Simulation summary

Compound; Case; Functional; Remark; Result
mono-Br-terminated Ge(100)-(2×1) (one Br bonded to each dimer atom); "etch step (*Ge)2GeBr2 + Br(g) → (*Ge)GeBr3 + *Ge• (Br• breaking the Ge-Ge back bond; once the site has reacted with 1 Br2), 1.28 nm² cell"; r²SCAN+rVV10; "includes the strain of a crowded layer; its electronic state is in doubt; one ligand starts as a bridge to another atom; other bonds change too; without the halogen atom's spin-orbit coupling"; zero-point correction to the transition-state energy (relative to the separated reactants) 0.00 eV
organosilicate glass (SiCOH) with 25% of the bridging O atoms replaced by CH₂ (Si₃₂C₁₆O₄₈H₃₂ supercell); reaction Si-O + CH3OH → Si-OCH3 + H-O of one molecule with one Si-O bond, at one 1.64 Å bond picked for a low transition state, with the attacked Si bonded to 3 O and 1 C, and the leaving O to 2 Si at an angle of 131° to the bond; r²SCAN+rVV10; "the glass is a bond-switching model; the highest of 2 saddles; rough, as the saddle's unstable mode wasn't resolved"; zero-point correction to the transition-state energy (relative to the free gas and the empty glass) 0.01 eV
vitreous InGaZnO₄; reaction Zn-O + H2 → Zn-H + H-O of one molecule with one Zn-O bond, at one 2.05 Å bond picked for a low transition state, with the attacked Zn bonded to 4 O, and the leaving O to 2 Ga and 2 Zn at angles of 99°, 113° and 126° to the bond; r²SCAN+rVV10; "a learned potential made the glass; other bonds change too; reducing the cations instead may be far more favourable"; "zero-point correction to the transition-state energy (relative to the free gas and the empty glass) 0.11 eV; zero-point correction to the reaction energy (from the free gas and the empty glass) 0.21 eV"
amorphous TeO2; reaction Te-O + NH3 → Te-NH2 + H-O of one molecule with one Te-O bond, at one 2.03 Å bond picked as typical, with the attacked Te bonded to 4 O, and the leaving O to 2 Te at an angle of 123° to the bond; r²SCAN+rVV10; "a learned potential made the glass; the attacked bond doesn't fully break"; zero-point correction to the transition-state energy (relative to the free gas and the empty glass) 0.00 eV
α-cristobalite SiO₂(101) with single silanols (one OH per surface Si) at 4.9 per nm²; "reaction O-Co(acac)2* + H2O → O-Co(OH)(acac)* + Hacac (co-reactant's ligand exchange; following O-H* + Co(acac)3 → O-Co(acac)2* + Hacac; the grafted Co is bonded to one O and one OH of the surface), 1.63 nm² cell"; r²SCAN+rVV10; a structure isn't fully relaxed; "zero-point correction to the transition-state energy (relative to the separated reactants) 0.09 eV; zero-point correction to the adsorption energy before reaction 0.15 eV; zero-point correction to the reaction energy (from the separated reactants to the separated products) 0.03 eV"
vitreous WO₃; reaction W-O + NH3 → W-NH2 + H-O of one molecule with one W-O bond, at one 1.93 Å bond picked as typical, with the attacked W bonded to 6 O, and the leaving O to 2 W at an angle of 109° to the bond; r²SCAN+rVV10; "a learned potential made the glass; its cells are open ones, with large voids; the attacked bond doesn't fully break"; "zero-point correction to the transition-state energy (relative to the free gas and the empty glass) 0.00 eV; zero-point correction to the reaction energy (from the free gas and the empty glass) 0.10 eV"
amorphous Ta2O5; reaction Ta-O + HBr → Ta-Br + H-O of one molecule with one Ta-O bond, at one 1.9 Å bond picked for a low transition state and for a low product, with the attacked Ta bonded to 5 O, and the leaving O to 2 Ta at an angle of 147° to the bond; r²SCAN+rVV10; "a learned potential made the glass; the attacked bond doesn't fully break"; zero-point correction to the transition-state energy (relative to the free gas and the empty glass) 0.02 eV
vitreous GeS₂; reaction S-S + CH3OH → S-OCH3 + H-S of one molecule with one S-S bond, at one 2.05 Å bond picked as typical, with the attacked S bonded to 1 S and 1 Ge, and the leaving S to 1 S and 1 Ge at an angle of 101° to the bond; r²SCAN+rVV10; "a learned potential made the glass; the highest of 2 saddles"; zero-point correction to the transition-state energy (relative to the free gas and the empty glass) -0.09 eV
Si(100)-(2×1), with one Cl on each dimer atom; "etch step (*Si)2(*SiCl)SiCl + Cl(g) → (*Si)2SiCl2 + *SiCl• (Cl• breaking the Si-Si dimer bond; biaxially strained by -2%), 1.14 nm² cell"; r²SCAN+rVV10; "the saddle may be that of another motion; without the halogen atom's spin-orbit coupling"; zero-point correction to the transition-state energy (relative to the separated reactants) 0.01 eV
hydrogenated amorphous silicon (a-Si:H) containing 10% hydrogen (H₁₂Si₁₀₈ supercell); reaction Si-H + NH3 → Si-NH2 + H2 of one molecule with one Si-H bond, at one 1.5 Å bond picked as typical, with the attacked Si bonded to H at 1.50, Si at 2.33, Si at 2.35 and Si at 2.48 Å, and the leaving H to 1 Si; r²SCAN+rVV10; "a learned potential made the glass; some cells of the glass have a lower form; the highest of 2 saddles"; zero-point correction to the transition-state energy (relative to the free gas and the empty glass) -0.06 eV
amorphous fluorinated silicon oxide (SiOF) with 7 at.% fluorine (simulation cell Si₃₆F₈O₆₈); reaction Si-O + H2S → Si-SH + H-O of one molecule with one Si-O bond, at one 1.61 Å bond picked as typical, with the attacked Si bonded to 4 O, and the leaving O to 2 Si at an angle of 168° to the bond; r²SCAN+rVV10; "the glass is a bond-switching model; rough, as the saddle's unstable mode wasn't resolved"; zero-point correction to the transition-state energy (relative to the free gas and the empty glass) 0.11 eV